Within hybrid DFT (HSE06), Hf4SbAs2P(11-20) surface [P-6m2, #187] (t_film = 7.5 Å) is found to have a theoretical bandgap of 0.00 eV.
A substitutional indium impurity at the palladium site in PdSe2 [Pbca, #61] (sublattice concentration 1/8) was studied in DFT (r2SCAN), where its theoretical HOMO-LUMO gap equals 0.000 eV.
Co3Pt4Ni2(100) surface [C2/m, #12] (t_film = 7.8 Å) was studied in hybrid DFT (HSE06), where its vacuum work function equals 4.36 eV.
Within DFT (PBEsol), a substitutional molybdenum impurity at the titanium site in NiAs-type TiSe (sublattice concentration 1/18) is found to have a density of states N(E) averaged over approximately E_F ± 0.4 eV of 0.632 states/eV per atom.
Cd5SeTe4 [I-4m2, #119] was studied in PBEsol+D3 (remark: doubtful: it includes the strain energy of another functional's geometry), where its ΔE_f equals -0.32 eV atom⁻¹.
Within r²SCAN+SOC, Sc2Ta3C4 [C2/m, #12] is found to have a theoretical bandgap of 0.00 eV.
Within hybrid DFT (HSE06), the (100) surface of CeAu4Zn2 [I4/mmm] (3.5 Å film) is found to have a net magnetization of 0.16 μB per atom.
La2Zr2O5Te2 [I4/mmm] was studied in hybrid DFT (HSE06), where its theoretical largest eigenvalue gap in the neighborhood of the Fermi level equals 1.854 eV and its theoretical HOMO-LUMO gap equals 1.854 eV.
Within r²SCAN+D3(BJ), Hf5S6Se2Te2 [Cm, #8] is found to have a unit cell dimension a of 22.74 Å, a lattice parameter b of 3.724 Å and a unit-cell edge length c of 9.191 Å.
Hf2ZrNbN4(11-20) surface [R-3m, #166] (t_film = 4.7 Å) was studied in PBEsol+DMFT, where its maximum PM-phase persistent d-shell moment equals 0.179 Bohr magnetons, its max. instantaneous d moment equals 1.640 Bohr magnetons and its quasiparticle mass renormalization equals 1.041.
Pd4BiP [Cm, #8] was studied in hybrid DFT (HSE06), where its density of states N(E) averaged over approximately E_F ± 0.4 eV equals 0.271 states/eV per atom.
A sheet of GeO [Pmn21] (2 layers) was studied in hybrid DFT (HSE06), where its theoretical minimum vertical band gap equals 3.174 eV.
A substitutional zinc impurity at the boron site (next to 3 As and 1 P) in B4NP2As [Cm, #8] (sublattice concentration 1/16) was studied in MN15-L, where its density of states N(E) averaged over approximately E_F ± 0.4 eV equals 0.041 states/eV per atom.
A substitutional molybdenum impurity at the tungsten site in WNi4 [I4/m, #87] (25% Mo substitution) was studied in DFT (r2SCAN), where its unit cell dimension a equals 5.681 Å, its unit-cell edge length c equals 3.516 Å, its ⟨d⟩ from the doped site to its 12 NNs equals 2.526 Å and its relative variation of the volume per atom equals -0.063 %.
An isolated sheet of Ca2CdI6 [C2/m, #12] (thickness of 2 layers) was studied in HSE06+D3, where its theoretical bandgap equals 3.73 eV.
PtSeS [P2/m, #10] was studied in DFT (r2SCAN) (remark: doubtful: it includes the strain energy of another functional's geometry), where its ΔE_mix vs. R-3m PtS2 and R-3m PtSe2 equals 2.867 meV atom⁻¹.
Within PET-OMAD-S (machine-learned potential), InGaAlAsSb2 [P1, #1] is found to have a ΔE_mix vs. Cm Ga2AlAsSb2 and Cm In2AlAsSb2 of -3.822 meV atom⁻¹.
Within MACE-MPA-0 (machine-learned potential), Sr4Pb4Si3Ge [Pm] is found to have a mean atomic volume of 29.0 Å³ per atom.
Within MACE-MPA-0 (machine-learned potential), AgGe2As3 [Cc] is found to have a ΔE_f of 0.03 eV atom⁻¹.
Within GAM, Ba2Zn2PAsO(010) surface [Cm, #8] (t_film = 4.0 Å) is found to have an ionization potential (IP) of 3.18 eV.
Within PBEsol+DMFT, a substitutional chlorine impurity at the oxygen site (next to 4 Sr) in Sr2Ru2O7 [I4_1/amd, #141] (sublattice concentration 1/28) is found to have a maximum PM-phase persistent d-shell moment of 1.969 Bohr magnetons and a max. instantaneous d moment of 2.417 Bohr magnetons.
Within AM05, BaSnO3 [R-3] (remark: doubtful: it includes the strain energy of another functional's geometry) is found to have a ΔE_f of -2.16 eV atom⁻¹.
Within PET-MAD-S 1.6 (machine-learned potential), NaAgCdSe2 [P3m1] is found to have a lowest q = 0 optical phonon frequency ν_opt (minus sign if imaginary) of 41.31 cm-1.
Within hybrid DFT (HSE06), Cu substituting for Mg in MgHfZn2 [Fm-3m] (1 in 8) is found to have an energy of substitution of 0.23 eV.
Within r²SCAN+D3(BJ), a sheet of CuB2C8N8 [C2/m] (1 layer) is found to have a cleaving energy of 0.41 J/m².
WReSe4 [Pmmn, #59] was studied in DFT (LDA) (remark: doubtful: it includes the strain energy of another functional's geometry), where its ΔE_f equals -0.31 eV atom⁻¹.
Within hybrid DFT (HSE06), a neutral aluminum vacancy in Mg2RhAl4Ge2 [C2/m, #12] (36-atom host supercell) is found to have a density of states N(E) averaged over approximately E_F ± 0.4 eV of 0.161 states/eV per atom.
Cs2KRbIn4O4 [P1, #1] was studied in DFT (PBEsol), where its theoretical bandgap equals 0.71 eV.
A substitutional thallium impurity at the indium site in Sr2Pt4Zn3In [P-4m2, #115] (sublattice concentration 1/4) was studied in DFT (r2SCAN), where its density of states N(E) averaged over approximately E_F ± 0.4 eV equals 0.342 states/eV per atom.
Sc4Y4As4BiSb3 [R3m, #160] was studied in DFT (PBEsol), where its single-crystal elastic constant C44 equals 62.30 GPa, its maximum phonon frequency at Γ (simulation cell) equals 239.5 cm-1, its ΔE_mix vs. R3m ScYAsSb and R3m ScYAsBi equals 1.171 meV atom⁻¹, its Poisson's ratio (Voigt–Reuss–Hill average) equals 0.264, its longitudinal wave velocity of the polycrystalline aggregate equals 4.697 km s⁻¹ and its transverse elastic wave velocity in the polycrystal equals 2.661 km s⁻¹.
Within DFT (r2SCAN), a neutral yttrium antisite on the gallium site in Y3CuGa2Al3 [P31m, #157] (27-atom host supercell) is found to have a density of states N(E) averaged over approximately E_F ± 0.4 eV of 0.448 states/eV per atom.
Within RS-DDH, Tl2SiSe3 [P-1] is found to have a theoretical largest eigenvalue gap in the neighborhood of the Fermi level of 2.393 eV and a theoretical HOMO-LUMO gap of 2.393 eV. In the lab, Tl2SiSe3 (phase not stated) shows a band gap of 2.1 eV.